Simulation summary

anti-Th3P4-type La<sub>4</sub>Bi<sub>3</sub>
functional: r2SCAN+rVV10
magnetization M: 0.37 μB per atom